First-principles data

When the Al–Zr complex (Al_Sc–Zr_Sc) in cubic Sc2O3 (charge -1, on the Sc site with 6 O at 2.12 Å and the Sc site with 6 O at 2.08 to 2.16 Å) is calculated with DFT-r2SCAN (remark: such values missed their lab check, which had only other elements), the initial-state Sc 2p binding-energy shift from the perfect crystal (one atom 5.5 Å from the defect's centre) is -0.34 eV.